Simulation summary

third transition state in the aqueous cleavage of the Si-O bond of Si(OSiH3)3-OH (a cluster model of SiO2) by water (helped by H2PO4⁻), 3 further explicit waters, etchant at 1 mol/L, associative path; at this point: H transfer; B3LYP-D4/C-PCM; Si–O distance to the leaving group: 1.786 Å; magnitude of the imaginary frequency ν‡: 390 1/cm
first transition state in the aqueous cleavage of the Si-O bond of SiF-O at a corner of the prism Si6O9, on the edge between its two triangles, whose other corners bear H (a cluster model of SiO2) by water (helped by H3PO4), 3 further explicit waters, etchant at 1 mol/L, associative path; at this point: Si-O forms; B3LYP-D4/C-PCM; Si–O distance to the leaving group: 1.629 Å; magnitude of the imaginary frequency ν‡: 95 1/cm; silicon–oxygen separation along the forming bond: 2.312 Å; bond angle between the attacking and departing groups: 80 deg
the transition state in the aqueous cleavage of the Si-O bond of Si(CH3)2(OH)-OSiH3 (a cluster model of a low-k organosilicate) by H3PO4 with H3O⁺, 3 further explicit waters, etchant at 1 mol/L, its parts already together, direct path with no adduct; at this point: Si-O forms, Si-O breaks and 2 H transfers; B3LYP-D4/C-PCM; Si–O distance to the leaving group: 1.901 Å; magnitude of the imaginary frequency ν‡: 597 1/cm; silicon–oxygen separation along the forming bond: 1.955 Å; bond angle between the attacking and departing groups: 173 deg
2nd intermediate in Si-O cleavage with HF2⁻(aq) as the etching species and the SiH2(GeH3)-OH cluster standing in for SiGe, 3 further explicit waters, etchant at 1 mol/L, associative path; at this point: adduct; B3LYP-D4/C-PCM; Si–O distance to the leaving group: 2.046 Å; length of the new Si-F bond: 1.729 Å; angle θ between the newly formed bond and the bond to the leaving group (LG): 175 deg
intermediate in the aqueous cleavage of the Si-O bond of Si(NH2)(OH)2-OSiH3 (a cluster model of silicon oxynitride) by water (helped by NH3), 3 further explicit waters, etchant at 1 mol/L, associative path; at this point: adduct; B3LYP-D4/C-PCM; Si–O distance to the leaving group: 1.761 Å
transition state in the aqueous cleavage of the Si-O bond of SiH(GeH3)2-OH (a cluster model of SiGe) by H3PO4, 3 further explicit waters, etchant at 1 mol/L, direct path with no adduct; at this point: Si-O forms, Si-O breaks and H transfer; B3LYP-D4/C-PCM; Si–O distance to the leaving group: 1.864 Å; magnitude of the imaginary frequency ν‡: 523 1/cm; silicon–oxygen separation along the forming bond: 2.015 Å; bond angle between the attacking and departing groups: 173 deg
the second transition state in the aqueous cleavage of the Si-O bond of Si(OH)F2-OSi(OH)3 (a cluster model of SiO2) by two HF, 3 further explicit waters, etchant at 1 mol/L, its parts already together, associative path; at this point: 3 H transfers; B3LYP-D4/C-PCM; Si–O distance to the leaving group: 1.654 Å; magnitude of the imaginary frequency ν‡: 460 1/cm
gaseous Si(OMe)3(Me-amd)⁺, doublet, cation of: (N,N'-dimethylacetamidinato)trimethoxysilane; ωB97X-D3(BJ); r(Si-O) (center to ligand): 1.609 Å; distance from the Si centre to the nearest ligand N atom: 1.809 Å; longest center-to-ligand Si–N distance: 3.986 Å; N–Si–N angle: 16 deg; smallest angle between Si–N and Si–O bonds at the same Si atom: 96 deg; maximum N-Si-O angle: 117 deg
the second intermediate in the aqueous cleavage of the Si-O bond of Si(OSiH3)2(OH)-OH (a cluster model of SiO2) by HF2⁻ with NH4⁺, 3 further explicit waters, etchant at 1 mol/L, its parts already together, associative path; at this point: adduct; B3LYP-D4/C-PCM; Si–O distance to the leaving group: 1.662 Å; length of the new Si-F bond: 1.721 Å; angle θ between the newly formed bond and the bond to the leaving group (LG): 92 deg
the third transition state in the aqueous cleavage of the Si-O bond of Si(OH)F2-OH by F⁻, 3 further explicit waters, etchant at 1 mol/L, associative path; at this point: Si-O breaks and H transfer; B3LYP-D4/C-PCM; Si–O distance to the leaving group: 1.977 Å; magnitude of the imaginary frequency ν‡: 677 1/cm
intermediate 2 for water attack cleaving the Si–O bond of Si(OH)2F–OSi(OH)3, a cluster model of SiO2, in aqueous solution, 4 further explicit waters, in pure water, associative path; at this point: adduct; B3LYP-D4/C-PCM; Si–O distance to the leaving group: 1.656 Å
2nd TS of Si-O scission in SiO2 wet etching (etchant H3PO4, water solvent, cluster model Si(OH)2F-OSi(OH)3), 4 further explicit waters, etchant at 1 mol/L, associative path; at this point: H transfer; B3LYP-D4/C-PCM; Si–O distance to the leaving group: 1.870 Å; magnitude of the imaginary frequency ν‡: 464 1/cm
second intermediate species formed as HF splits the silicon–oxygen bond of Si(OH)2F-OSiH3 (a cluster mimicking SiO2) in aqueous solution, 6 further explicit waters, etchant at 1 mol/L, associative path; at this point: adduct; B3LYP-D4/C-PCM; Si–O distance to the leaving group: 1.934 Å
first transition state in the aqueous cleavage of the Si-O bond of Si-OH at a corner of the cube Si8O12, whose other corners bear H (a cluster model of SiO2) by H3PO4, 3 further explicit waters, etchant at 1 mol/L, associative path; at this point: Si-O forms; B3LYP-D4/C-PCM; Si–O distance to the leaving group: 1.656 Å; magnitude of the imaginary frequency ν‡: 104 1/cm; silicon–oxygen separation along the forming bond: 2.199 Å; bond angle between the attacking and departing groups: 79 deg
the second transition state in the aqueous cleavage of the Si-O bond of Si(OH)2-O in the ring Si(OH)2O(SiH2O)4 (a cluster model of SiO2) by OH⁻ with N(CH3)4⁺, 3 further explicit waters, etchant at 1 mol/L, its parts already together, associative path; at this point: Si-O breaks; B3LYP-D4/C-PCM; Si–O distance to the leaving group: 2.343 Å; magnitude of the imaginary frequency ν‡: 178 1/cm
second intermediate in the aqueous cleavage of the Si-O bond of Si(OH)2F-OH by HF with HCl, 3 further explicit waters, etchant at 1 mol/L, its parts already together, associative path; at this point: adduct; B3LYP-D4/C-PCM; Si–O distance to the leaving group: 1.859 Å